{"formula": "carbon", "sg": "Fd3̄m, no. 227", "case": "lithium interstitial at the Lomer edge dislocation, Burgers vector 1/2⟨110⟩, line along ⟨110⟩, glide plane (001), core structure: 5/7 ring, one defect per 10.1 Å of line", "xc": "r2SCAN", "remark": "not checked against measurements; the crystal between the cell's cores is strongly sheared", "Fermi level above the bulk VBM at which the defect at the core changes between charge states +1 and 0 [eV]": 1.91, "Fermi level above the bulk VBM at which the defect at the core changes between charge states 0 and -1 [eV]": 2.43}
{"formula": "indium phosphide", "sg": "F4̄3m, no. 216", "case": "Ga_P substitutional defect at a 30° Shockley partial with P core, Burgers vector 1/6⟨112⟩, line along ⟨110⟩, glide plane (111), core structure: glide set, with its core atoms paired along the line, one defect per 16.7 Å of line", "xc": "HSE06 on r2SCAN geometries", "remark": "not checked against measurements", "ε(-1/-2) − E_VBM in the bulk [eV]": 1.09}
{"formula": "silicon", "sg": "Fd3̄m, no. 227", "case": "90° Shockley partial dislocation with an As interstitial, Burgers vector 1/6⟨112⟩, line along ⟨110⟩, glide plane (111), core structure: glide set, with the single-period reconstruction, one defect per 15.4 Å of line", "xc": "r2SCAN", "remark": "not checked against measurements", "Fermi level above the bulk VBM at which the defect at the core changes between charge states 0 and -1 [eV]": 0.43, "ε(+3/0) − E_VBM in the bulk [eV]": 0.16, "ε(0/-1) − E_VBM in the bulk [eV]": 0.51}
{"formula": "germanium", "sg": "Fd3̄m, no. 227", "case": "substitutional Pd on the Ge site at the 30° Shockley partial dislocation, Burgers vector 1/6⟨112⟩, line along ⟨110⟩, glide plane (111), core structure: glide set, with its core atoms paired along the line, one defect per 16.1 Å of line", "xc": "r2SCAN", "remark": "not checked against measurements", "Fermi level above the bulk VBM at which the defect at the core changes between charge states 0 and -1 [eV]": 0.17, "ε(+1/0) − E_VBM in the bulk [eV]": 0.03, "ε(0/-1) − E_VBM in the bulk [eV]": 0.31}
{"formula": "silicon carbide", "sg": "P6₃mc, no. 186", "case": "sulfur replacing carbon at the silicon-core 90° Shockley partial basal dislocation, 4H polytype, Burgers vector 1/3⟨1-100⟩, line along ⟨11-20⟩, glide plane (0001), core structure: glide set, with the single-period reconstruction, one defect per 12.3 Å of line", "xc": "r2SCAN", "remark": "not checked against measurements", "Fermi level above the bulk VBM at which the defect at the core changes between charge states +2 and 0 [eV]": 1.49, "ε(+2/+1) − E_VBM in the bulk [eV]": 2.11, "ε(+1/0) − E_VBM in the bulk [eV]": 2.38}
{"formula": "gallium arsenide", "sg": "F4̄3m, no. 216", "case": "Ge_Ga substitutional defect at a 90° Shockley partial with As core, Burgers vector 1/6⟨112⟩, line along ⟨110⟩, glide plane (111), core structure: glide set, with the double-period reconstruction, one defect per 16.0 Å of line", "xc": "HSE06 on r2SCAN geometries", "remark": "not checked against measurements; includes the potential of a charged line, which depends on the cell", "Fermi level above the bulk VBM at which the defect at the core changes between charge states +1 and -1 [eV]": 0.65, "Fermi level above the bulk VBM at which the defect at the core changes between charge states -1 and -2 [eV]": 0.69, "Fermi level above the bulk VBM at which the defect at the core changes between charge states -2 and -3 [eV]": 0.98}
{"formula": "aluminum nitride", "sg": "P6₃mc, no. 186", "case": "Ge replacing Al at a mixed edge–screw threading dislocation with an a+c Burgers vector, slip vector 1/3⟨11-23⟩, slip plane (11̄00), line sense [0001], minimum-energy core found, single defect in a cell 10.0 Å long along the line", "xc": "r2SCAN", "remark": "not checked against measurements", "Fermi level above the bulk VBM at which the defect at the core changes between charge states +1 and -1 [eV]": 2.39, "ε(+1/-1) − E_VBM in the bulk [eV]": 4.15}